In substituting for Si in plane 5 (site 1, 4 Si neighbors) at the a-Ti₀.₅₀Si₀.₅₀/Si interface, sample 10 by r²SCAN => added volume ΔV from the dopant 5.88 Å^3, residual energy following removal of the dopant impurity 0.00074 eV, magnitude of the irreversible volume change left after dopant removal 0.26 Å^3